Simulation summary

When Hf$_{5}$Zn intermetallic (space group P4/mmm, #123) is calculated with PBEsol, the density of states within about 0.4 eV of the Fermi level is 1.094 states/eV per atom.
We ran r²SCAN on BaCaMo$_{4}$O$_{8}$ (barium calcium molybdenum oxide) (space group Amm2, #38) (+3.6% [001] uniaxial strain) and found that its density of states within about 0.4 eV of the Fermi level is 0.303 states/eV per atom.
When Cd$_{2}$TaAlB$_{8}$ (cadmium tantalum aluminum boride) (space group P6/mmm, #191) (at the lattice parameters of Mg$_{2}$TaAlB$_{8}$) is calculated with AM05, the density of states within about 0.4 eV of the Fermi level is 0.163 states/eV per atom.
When AlIn2P3 (space group P6322) is calculated with HSE06, the density of states within about 0.4 eV of the Fermi level is 0.262 states/eV per atom and the highest zone-centre vibration of the computed cell is 317.9 cm⁻¹.
We ran MS0 on hcp aluminum and found that its density of states within about 0.4 eV of the Fermi level is 0.416 states/eV per atom.
When Nb$_{2}$TiSnS$_{8}$ (niobium titanium tin sulfide) (space group P$\bar{1}$, #2) is calculated with MN15-L, the density of states within about 0.4 eV of the Fermi level is 0.422 states/eV per atom.
When Lu$_{2}$ScSn$_{3}$O$_{6}$ (lutetium scandium tin oxide) (space group C2/m, #12) is calculated with PBEsol, the density of states within about 0.4 eV of the Fermi level is 0.128 states/eV per atom, the shear modulus (Hill average) is 51.06 GPa, the Young's modulus (Hill average) is 133.9 GPa, the highest zone-centre vibration of the computed cell is 564.4 cm⁻¹, the energy of mixing from ScSnO2 and LuSnO2 in the R-3m structure is 2.942 meV/atom and the Poisson's ratio (Hill average) is 0.311.
When VNi$_{2}$Pd intermetallic (space group P4/mmm, #123) is calculated with SCAN+rVV10, the density of states within about 0.4 eV of the Fermi level is 0.884 states/eV per atom, the spin polarisation near the Fermi level is 76.80 %, the largest spin moment on one atom is 1.294 μB and the energy of mixing from VPd3 and VNi3 in the Pm-3m structure is 40.50 meV/atom.
We ran HSE06 on MoSi$_{5}$C$_{6}$ (space group P3m1, #156) and found that its density of states within about 0.4 eV of the Fermi level is 0.117 states/eV per atom.
We ran HSE06 on In$_{3}$AlGa$_{2}$P$_{6}$ (indium aluminum gallium phosphide) (space group C2/m, #12) and found that its density of states within about 0.4 eV of the Fermi level is 0.399 states/eV per atom and its highest zone-centre vibration of the computed cell is 282.5 cm⁻¹.
We ran r2SCAN+SOC on Gd$_{3}$ZrO (gadolinium zirconium oxide) (space group P$\bar{4}$m2, #115) (-4.5% [001] uniaxial strain) and found that its density of states within about 0.4 eV of the Fermi level is 0.869 states/eV per atom, its largest spin moment on one atom is 6.937 μB and its largest orbital moment on one atom, in size is 0.014 μB.
We ran rVV10 on FeSi-type PtAl and found that its density of states within about 0.4 eV of the Fermi level is 0.239 states/eV per atom.
When V$_{2}$STe$_{3}$ (space group P$\bar{3}$m1, #164) is calculated with LDA, the density of states within about 0.4 eV of the Fermi level is 0.774 states/eV per atom, the spin polarisation near the Fermi level is -3.64 % and the largest spin moment on one atom is 0.600 μB.
When SrZnIn intermetallic (space group C2/m, #12) is calculated with HSE06, the density of states within about 0.4 eV of the Fermi level is 0.420 states/eV per atom and the highest zone-centre vibration of the computed cell is 158.7 cm⁻¹.
When Hf$_{2}$ZrIr$_{6}$Pt$_{3}$ intermetallic (space group C2/m, #12) (+1.5% biaxial strain in (001), no Poisson relaxation) is calculated with LDA, the density of states within about 0.4 eV of the Fermi level is 0.576 states/eV per atom.
We ran optPBE-vdW on ZrNb2MoS8 (space group P3m1) and found that its density of states within about 0.4 eV of the Fermi level is 0.460 states/eV per atom and its largest spin moment on one atom is 0.000 μB.
We ran GFN1-xTB (tight binding) on NbPt$_{3}$S$_{6}$Se$_{2}$ (space group P3m1, #156) and found that its density of states within about 0.4 eV of the Fermi level is 0.828 states/eV per atom.
We ran r²SCAN on Y$_{2}$Ag$_{4}$Ga$_{3}$Si (yttrium silver gallium silicide) (space group Amm2, #38) and found that its density of states within about 0.4 eV of the Fermi level is 0.376 states/eV per atom, its highest zone-centre vibration of the computed cell is 369.2 cm⁻¹ and its energy of mixing from YAg2Si2 and YAg2Ga2 in the I4/mmm structure is -6.305 meV/atom.
We ran LDA on LaPdMnGe$_{2}$ (lanthanum palladium manganese germanide) (space group F222, #22) and found that its density of states within about 0.4 eV of the Fermi level is 0.719 states/eV per atom, its spin polarisation near the Fermi level is -6.52 % and its largest spin moment on one atom is 3.094 μB.
When TiReSn$_{2}$S$_{8}$ (titanium rhenium tin sulfide) (space group C2/m, #12) is calculated with r2SCAN+D3(BJ), the density of states within about 0.4 eV of the Fermi level is 0.475 states/eV per atom.
We ran LDA on NbGa3 (space group I4/mmm) and found that its density of states within about 0.4 eV of the Fermi level is 0.204 states/eV per atom.
We ran PBEsol on SrPtAs (strontium platinum arsenide) (space group Fdd2, #43) and found that its density of states within about 0.4 eV of the Fermi level is 0.407 states/eV per atom.
We ran HSE06 on TaCu$_{3}$ intermetallic (space group P4/mmm, #123) (at the lattice parameters of FeCu$_{3}$) and found that its density of states within about 0.4 eV of the Fermi level is 0.816 states/eV per atom and its highest zone-centre vibration of the computed cell is 213.4 cm⁻¹.
When NbSO (space group Pm, #6) is calculated with r²SCAN, the density of states within about 0.4 eV of the Fermi level is 0.426 states/eV per atom.
When In4Al2N3Sb3 (space group P3m1) is calculated with vdW-DF2, the density of states within about 0.4 eV of the Fermi level is 0.278 states/eV per atom.
We ran PBEsol on Ti$_{3}$InC$_{2}$ MAX phase and found that its density of states within about 0.4 eV of the Fermi level is 0.323 states/eV per atom.
We ran optB88-vdW on Ca2Cu2AsBi (space group Amm2) and found that its density of states within about 0.4 eV of the Fermi level is 0.167 states/eV per atom.
We ran HISS on Mo$_{3}$SnS$_{7}$Te (space group P3m1, #156) and found that its density of states within about 0.4 eV of the Fermi level is 0.053 states/eV per atom.
We ran PBEsol+D3(BJ) on SrSnAs (strontium tin arsenide) (space group P2$_{1}$/m, #11) and found that its density of states within about 0.4 eV of the Fermi level is 0.427 states/eV per atom.
When Mo$_{5}$Sn intermetallic (space group P2/m, #10) is calculated with PBEsol, the density of states within about 0.4 eV of the Fermi level is 0.839 states/eV per atom and the highest zone-centre vibration of the computed cell is 272.0 cm⁻¹.
When Nb4S3Se5 (space group P3m1) is calculated with PBEsol+SOC, the density of states within about 0.4 eV of the Fermi level is 0.729 states/eV per atom.
When VPd$_{3}$ intermetallic (space group P4/mmm, #123) is calculated with PBEsol, the density of states within about 0.4 eV of the Fermi level is 0.984 states/eV per atom and the highest zone-centre vibration of the computed cell is 269.4 cm⁻¹.